First-principles data

| Compound | Space group | System | Method | Average volume per atom [Å³/atom] |
|---|---|---|---|---|
| LaAgSb$_2$ | No. 129 | - | PBE | 27 |
| HgZn$_3$Se$_2$Te$_2$ | No. 156 | (0001)-plane biaxial strain: +1.5% | PBE | 29 |